DFT results

Within DFT-r2SCAN, CaIn2Mg5 (space group Immm) is found to have a bulk modulus B of 39 GPa.
Cr8Cu3MgSe16 (space group R3m) was studied in DFT-r2SCAN, where its bulk modulus B equals 77 GPa.
Within DFT-r2SCAN, Ag3F4 (space group P6_3/m) is found to have a bulk modulus B of 67 GPa.
HfIn2S3 (space group P2_1/m) was studied in r2SCAN+rVV10, where its bulk modulus B equals 27 GPa.
Within DFT-r2SCAN, AlAuC2Nb4 (space group P-6m2) is found to have a bulk modulus B of 196 GPa.
AuHfIn2 (space group P4/mmm) was studied in DFT-r2SCAN, where its bulk modulus B equals 112 GPa.
Within DFT-r2SCAN, SrCa4O5 (space group C2/m) is found to have a bulk modulus B of 110 GPa.
Within r2SCAN+rVV10, BiPt2Te3 (space group P-3m1) is found to have a bulk modulus B of 62 GPa.
Within DFT-r2SCAN, Al16Fe7Zr6 (space group Fm-3m) is found to have a bulk modulus B of 122 GPa.
Co2RuZnN (space group P4/mmm) was studied in DFT-r2SCAN, where its bulk modulus B equals 224 GPa.
Within DFT-r2SCAN, CuPd3Y4 (space group Pmm2) is found to have a bulk modulus B of 84 GPa.
CuPt-ordered InSb0.5As0.5 (space group R3m) was studied in r2SCAN+rVV10, where its bulk modulus B equals 52 GPa.